When P42/nmc tetragonal ZrO2, Pb on 3.12% of cation sites, compensating O vacancies on 1.56% of O sites (stress-free, one quasi-random Zr31PbO63 cell) is calculated with hybrid DFT (HSE06) (remark: not checked against measurements; the tetragonal cell is distorted, and is tetragonal only on average), the mean optical dielectric constant is 4.73.

When P42/nmc tetragonal HfO2, Ca on 9.38% of cation sites, compensating O vacancies on 4.69% of O sites (stress-free, one quasi-random Hf29Ca3O61 cell) is calculated with DFT (LDA) (remark: not checked against measurements; the tetragonal cell is distorted, and is tetragonal only on average; the cell is held, and may deform if free; nearer to cubic than to tetragonal), the mean optical dielectric constant is 4.99.

We ran DFT-PBEsol on polar orthorhombic (Pca21) HfO2 with Gd on 6.25% of the cation sites, Si on 3.12% of the cation sites and compensating vacancies on 1.56% of the O sites (stress-free, one quasi-random Hf29Gd2SiO63 cell) (remark: not checked against measurements) and found that its mean optical dielectric constant is 5.02.

When monoclinic (P21/c) ZrO2 with Ge on 9.38% of the cation sites (stress-free, one quasi-random Zr29Ge3O64 cell) is calculated with hybrid DFT (HSE06) (remark: not checked against measurements), the mean optical dielectric constant is 4.46.

When HfO2:Cd (6.25 cat%) in the monoclinic P21/c phase with compensating V_O on 3.12% of sites (stress-free, one quasi-random Hf30Cd2O62 cell) is calculated with DFT-PBEsol (remark: not checked against measurements), the mean optical dielectric constant is 4.89.

We ran DFT-PBEsol on Ce-alloyed polar Pca2₁ ZrO2 with Ce on 6.25% of cation sites (stress-free, one quasi-random Zr30Ce2O64 cell) (remark: not checked against measurements) and found that its mean optical dielectric constant is 5.68.

We ran DFT (r2SCAN) on Ge-doped tetragonal ZrO2 (P42/nmc) with 6.25% of the cation sites substituted (clamped to the polar phase's (001) plane at +1% biaxial strain, in its own lowest orientation, one quasi-random Zr30Ge2O64 cell) (remark: not checked against measurements; the tetragonal cell is distorted, and is tetragonal only on average) and found that its mean optical dielectric constant is 4.91.

We ran DFT (r2SCAN) on Te-doped tetragonal ZrO2 (P42/nmc) with 12.5% of the cation sites substituted (stress-free, one quasi-random Zr28Te4O64 cell) (remark: not checked against measurements; the tetragonal cell is distorted, and is tetragonal only on average; the cell is held, and may deform if free) and found that its mean optical dielectric constant is 5.20.